Q: What does GGA-PBEsol give for monoclinic ordered La₄N₂S₁.₅Se₁.₅ (Pm, no. 6)?
A: The harmonic average of the effective mass of holes over crystal directions is 1.057 mₑ.

Q: What does PBE+D3 give for trigonal Ag₃AuI₄ (P3m1, no. 156)?
A: The harmonic average of the effective mass of holes over crystal directions is 0.691 mₑ.